Within r²SCAN, Zn4Hg2SeSTe4 (space group C2) is found to have a mean distance from the Zn site to its 4 nearest neighbours of 2.594 Å.